DFT results

compound; space group; case; observed; theory; remark; result
orthorhombic Zr2Mn2Sn; Cmmm; -; -; r2SCAN meta-GGA; -; net spin moment 0.00 Bohr magnetons per atom
monoclinic Li3Ca2IrO6; C2/m; -; -; r2SCAN meta-GGA; -; "EFG tensor eigenvalue Vzz for Ca 1.89 ×10²¹ V/m²; Ca quadrupolar asymmetry parameter ηQ 0.61; magnitude of the Ca quadrupole coupling constant 1.87 MHz; highest-frequency Ca NQR line 0.384 MHz"
rhombohedral Ni3Pd3Pt; R-3; -; -; r2SCAN meta-GGA; metallic, and in good metals electrons carry most of the heat; "B/G 2.95; compressional wave velocity 4.76 km/s; transverse sound velocity 2.30 km/s; Debye sound velocity vD 2.58 km/s; characteristic Debye temperature Θ 324 K; minimum lattice contribution to the thermal conductivity 0.93 W/(m K)"
tetragonal Ti4ZnAl5; P4/m; -; -; r2SCAN meta-GGA; -; density of states at the Fermi energy 0.53 per eV per atom
tetragonal Ga2AlSb3; I-4m2; -; -; r2SCAN+rVV10 shifted to the HSE06 gap; -; "n(E ⊥ c) at 589 nm 4.54; real part of the refractive index for E ∥ c at 589 nm 4.53"
Li2HgNiF6; P21/c; -; -; HSE06 hybrid DFT; -; largest magnitude of the magnetisation integrated over one Ni-centred atomic sphere 1.75 Bohr magnetons
orthorhombic BiGa2SbO8; Cmmm; -; -; r2SCAN meta-GGA; -; B0 196 GPa
monoclinic InGaTiF6; C2; -; -; r2SCAN+U; -; "avg. Bader vol. (In) 37.5 Å3; avg. Bader vol. (Ga) 27.5 Å3; avg. Bader vol. (Ti) 6.5 Å3; avg. Bader vol. (F) 15.7 Å3"
tetragonal HfFe4Al8; I4/mmm; -; -; r2SCAN meta-GGA; metallic, and in good metals electrons carry most of the heat; "electronic thermal conductivity at 300 K from the Wiedemann–Franz law (PBEsol) 37 W/(m K); B/G 1.38; compressional wave velocity 6.78 km/s; transverse sound velocity 4.12 km/s; Debye sound velocity vD 4.55 km/s; characteristic Debye temperature Θ 563 K; minimum lattice contribution to the thermal conductivity 1.4 W/(m K)"
trigonal HfTi3Bi2As2; P3m1; -; -; r2SCAN meta-GGA; -; "lightness (L*) 75; CIELAB a* 1; b* -5; chroma (C*ab) 5"
inverse weberite MnFeF5·2H2O; -; -; MnFeF5(H2O)2 (phase not stated): ordered moment = 4.93 μB (for Mn, 1.5 K, Mn2+, neutron powder diffraction), ordered moment = 3.43 μB (for Fe, 1.5 K, Fe3+, neutron powder diffraction); HSE06 hybrid DFT; -; "largest magnitude of the magnetisation integrated over one Mn-centred atomic sphere 4.26 Bohr magnetons; largest magnitude of the magnetisation integrated over one Fe-centred atomic sphere 4.12 Bohr magnetons; largest magnitude of the magnetisation integrated over one F-centred atomic sphere 0.14 Bohr magnetons"
SbPO2F6; P-1; -; -; r2SCAN with spin–orbit coupling; -; "spin splitting ΔEVB 0.00 meV; valence-band spin-splitting constant 0.00 eV Å; CB spin splitting 0.00 meV; SOC-induced spin-splitting parameter α (conduction band) 0.00 eV Å"
rhombohedral Ba2Cu6GaSi; R-3m; -; -; r2SCAN meta-GGA; -; "nearest-neighbour Cu–Si distance 2.32 Å; nearest-neighbour Cu–Ga distance 2.52 Å; nearest-neighbour Ba–Cu distance 3.26 Å"
C6H18CoHgN4S5Sb2; P-1; -; -; r2SCAN+rVV10; -; "effective mass of holes at 9° to the b-axis 5.2 m₀; effective hole mass along a direction tilted 17° from the normal to the a–b plane 6.6 m₀"
rhombohedral Li7IrO6; R3; 193Ir Mössbauer effect; -; r2SCAN meta-GGA; -; chemical isomer shift of Ir relative to iridium metal -0.03 mm/s
Mg5PtAu6; Immm; -; -; r2SCAN meta-GGA; -; N(EF) with SOC 0.27 per eV per atom